First-principles data

wurtzite BeO (P63mc), substitutional F impurity at the O site complexed with a vacant O site, charge +1, atom: Be with 2 O at 1.60 Å and 1 F at 2.09 Å, 1.4 Å from the defect by HSE06 ΔSCF on r2SCAN geometries (remark: such values missed their lab check, which had only other elements) -> Be 1s core-level binding energy shift from the defect-free crystal 0.67 eV